Calculated properties

hydroxylated monoclinic HfO2(-111), with 2.3 terminal OH and 2.3 bridging OH per nm², N atom (bonded to 2 C and Sn, and to Hf of the surface; one of 2 alike) of intact adsorbed Sn(NMe2)4, coverage 0.76 per nm²
functional: r²SCAN ΔSCF on r²SCAN+rVV10 geometries
remark: not checked against measurements; at best metastable, as a reacted form is lower
ΔE<sub>B</sub>(N 1s) vs. gas-phase Sn[N(CH3)2]4 (N bonded to 2 C and Sn): -0.18 eV
initial-state N 1s binding-energy shift vs. N bound to 2 C and Sn in gas-phase TDMASn: 1.10 eV
final-state contribution to the N 1s core-level shift vs. N bonded to 2 C and Sn in gas-phase Sn(NMe2)4: -1.28 eV